Simulation summary

Formula & Symmetry & Theory & Result \\
\hline
C$_{20}$H$_{20}$AgF$_{6}$N$_{4}$P & I$\bar{4}$ & r2SCAN+rVV10 & Ag 4d orbital occupancy per atom 9.9; silver 4d band centre (filled states only, valence band top at zero) -1.72 eV; C 2p orbital occupancy per atom 2.9; carbon 2p band centre (filled states only, valence band top at zero) -5.56 eV; P 3p orbital occupancy per atom 0.8; phosphorus 3p band centre (filled states only, valence band top at zero) -8.48 eV \\
CuCd(AsO$_{4}$)(OH) & Pnma & r2SCAN+U & As 4s orbital occupancy per atom 0.5; arsenic 4s band centre (filled states only, valence band top at zero) -8.86 eV; As 4p orbital occupancy per atom 1.2; arsenic 4p band centre (filled states only, valence band top at zero) -4.95 eV; O 2p orbital occupancy per atom 5.1; oxygen 2p band centre (filled states only, valence band top at zero) -3.07 eV \\
Ba$_{2}$RhAu$_{3}$Sn$_{4}$ & P$\bar{4}$m2 & DFT-r2SCAN & Ba 5p orbital occupancy per atom 6.0; barium 5p band centre (filled states only, Fermi level at zero) -13.72 eV; Rh 4d orbital occupancy per atom 8.6; rhodium 4d band centre (filled states only, Fermi level at zero) -1.94 eV; Au 5d orbital occupancy per atom 9.7; gold 5d band centre (filled states only, Fermi level at zero) -5.00 eV \\
TlHSeO$_{3}$ & P$\bar{1}$ & DFT-r2SCAN & Se 4p orbital occupancy per atom 2.2; selenium 4p band centre (filled states only, valence band top at zero) -5.02 eV; O 2p orbital occupancy per atom 4.9; oxygen 2p band centre (filled states only, valence band top at zero) -3.07 eV \\
Mn$_{2}$Pd$_{3}$Au$_{3}$ & Immm & DFT-r2SCAN & Mn 3d orbital occupancy per atom 5.5; manganese 3d band centre (filled states only, Fermi level at zero) -3.01 eV; Pd 4d orbital occupancy per atom 9.5; palladium 4d band centre (filled states only, Fermi level at zero) -2.39 eV; Au 5d orbital occupancy per atom 9.7; gold 5d band centre (filled states only, Fermi level at zero) -4.52 eV \\
FeSeO4 & Pmn21 & r2SCAN+U & Fe 3d orbital occupancy per atom 6.1; iron 3d band centre (filled states only, valence band top at zero) -3.32 eV; Se 4p orbital occupancy per atom 1.4; selenium 4p band centre (filled states only, valence band top at zero) -7.19 eV; O 2p orbital occupancy per atom 4.9; oxygen 2p band centre (filled states only, valence band top at zero) -4.14 eV \\
C$_{4}$H$_{7}$N$_{9}$ & P2$_{1}$/c & r2SCAN+rVV10 & C 2p orbital occupancy per atom 2.6; carbon 2p band centre (filled states only, valence band top at zero) -5.80 eV; H 1s orbital occupancy per atom 0.6; hydrogen 1s band centre (filled states only, valence band top at zero) -5.93 eV; N 2p orbital occupancy per atom 3.1; nitrogen 2p band centre (filled states only, valence band top at zero) -4.64 eV \\
MnPd$_{4}$In & C2/m & DFT-r2SCAN & In 5p orbital occupancy per atom 2.1; indium 5p band centre (filled states only, Fermi level at zero) -3.61 eV \\